First-principles data

According to vdW-DF-cx, Sb substituting for Zn (site 1 of 3) in CdHgZn6Se8 (P-42m) (16.7% Sb) has a net spin magnetisation per cell of 0.949 μB and a maximum local spin moment of 0.504 μB.